First-principles data

crystal & system & functional & remark & highest occupied state relative to that of the polar Pca2_1 film (anion alignment) [eV] & ΔE_C relative to the polar Pca21 film (aligned at the anions) [eV] \\
\hline
antipolar orthorhombic Pbca ZrO₂ with an aluminum cation fraction of 12.5% and a compensating oxygen-vacancy concentration of 3.12% of O sites & +2% biaxial strain relative to the polar phase's (111) plane, lowest-energy orientation for this phase, one Zr₂₈Al₄O₆₂ SQS cell & HSE06 on r²SCAN+rVV10 geometries & not checked against measurements; the polar phase is strongly distorted; the antipolar phase is strongly distorted & 0.05 & -0.14 \\
polar orthorhombic (Pca21) HfO₂ with Y on 6.25% of the cation sites and compensating vacancies on 1.56% of the O sites & +2% biaxial strain relative to the polar phase's (111) plane, lowest-energy orientation for this phase, one Hf₃₀Y₂O₆₃ SQS cell & HSE06 on r²SCAN+rVV10 geometries & not checked against measurements & 0.00 & 0.00 \\
La-doped monoclinic ZrO₂ (P21/c) with La on 6.25% of cation sites and charge-compensating vacancies on 1.56% of O sites & +3% biaxial strain relative to the polar phase's (001) plane, lowest-energy orientation for this phase, one Zr₃₀La₂O₆₃ SQS cell & HSE06 on r²SCAN+rVV10 geometries & not checked against measurements & 0.03 & 0.18 \\
polar orthorhombic (Pca21) HfO2 with Sr on 3.12% of the cation sites and compensating vacancies on 1.56% of the O sites & clamped to the polar phase's (001) plane at +2% biaxial strain, in its own lowest orientation, one quasi-random Hf31SrO63 cell & HSE06 on r²SCAN+rVV10 geometries & not checked against measurements & -0.09 & 0.08 \\
t-phase HfO₂ (space group P42/nmc) with 6.25 cation% Al and 6.25 cation% Ta & -2% biaxial strain relative to the polar phase's (001) plane, lowest-energy orientation for this phase, one Hf₂₈Al₂Ta₂O₆₄ SQS cell & HSE06 on r²SCAN+rVV10 geometries & not checked against measurements; the tetragonal cell is distorted, and is tetragonal only on average & -0.16 & -0.09 \\
ZrO₂ in the tetragonal P42/nmc structure with Ba replacing 6.25% of the cations, charge-balanced by vacancies on 3.12% of the O sites & 0% biaxial strain relative to the polar phase's (001) plane, lowest-energy orientation for this phase, one Zr₃₀Ba₂O₆₂ SQS cell & HSE06 on r²SCAN+rVV10 geometries & not checked against measurements; the tetragonal cell is distorted, and is tetragonal only on average & 0.07 & 0.02 \\